Calculated properties

When the (001) surface of Rh5CuAl6 (Immm) (6.4 Å film) is calculated with rev-vdW-DF2 (remark: doubtful), the DOS within ~0.2 eV of EF is 0.331 states/eV per atom.

When the (110) surface of Ru3PtGeSi3 (P4mm) (8.5 Å film) is calculated with r2SCAN (remark: doubtful), the DOS within ~0.2 eV of EF is 0.357 states/eV per atom.